[DFT-LDA] ZnTiSiO₅ in #9: computed widest gap near the Fermi level = 3.042 eV, computed gap between filled and empty levels = 3.042 eV
[MGGAC] LiBa₄Ta₃O₁₂ in #229: computed widest gap near the Fermi level = 3.556 eV, computed gap between filled and empty levels = 3.556 eV
[HSE12s] KCuS in #62, I substitutional on S, 1 out of 8: computed widest gap near the Fermi level = 1.746 eV, computed gap between filled and empty levels = 0.706 eV, net spin moment of the cell = 0.999 μB, largest spin moment on one atom = 0.111 μB
[HSE06 hybrid DFT] NaZn₁₅O₁₆ in #217: computed widest gap near the Fermi level = 2.540 eV, computed gap between filled and empty levels = 0.000 eV
[HSE06 hybrid DFT] RbGeSbBr₆ in #149, neutral interstitial F atom, 27-atom simulation cell: computed widest gap near the Fermi level = 2.458 eV, computed gap between filled and empty levels = 0.019 eV, largest spin moment on one atom = 0.056 μB
[HLE17] CaFeTeO6 in P312, neutral O interstitial, 27-atom cell: computed widest gap near the Fermi level = 0.448 eV, computed gap between filled and empty levels = 0.174 eV
[HSE06 hybrid DFT] AgAsS in #62: computed widest gap near the Fermi level = 0.586 eV, computed gap between filled and empty levels = 0.586 eV
[DD-RSH-CAM] monoclinic Ga2S3 in Cc: computed widest gap near the Fermi level = 3.419 eV, computed gap between filled and empty levels = 3.419 eV [measured: optical gap 3.44 eV (α, monoclinic)]
[SCAN+rVV10] ZrVSi2O7 in C2, neutral Zr interstitial, 33-atom cell: computed widest gap near the Fermi level = 0.712 eV, computed gap between filled and empty levels = 0.712 eV
[revM11] rhombohedral Al₄C₃: computed widest gap near the Fermi level = 7.139 eV, computed gap between filled and empty levels = 7.139 eV [measured: band gap 3.0 eV (approximate value)]
[HSE06 hybrid DFT] ordered In₀.₅Ga₀.₂₅Al₀.₂₅As in #156, Ge substitutional on In (site 1 of 2), 1 out of 8: computed widest gap near the Fermi level = 0.444 eV, computed gap between filled and empty levels = 0.000 eV
[HSE06 hybrid DFT] FeAlF₆ in #163, neutral interstitial Al, 48-atom simulation cell: computed widest gap near the Fermi level = 2.617 eV, computed gap between filled and empty levels = 0.037 eV, net spin moment of the cell = 27 μB, largest spin moment on one atom = 4.304 μB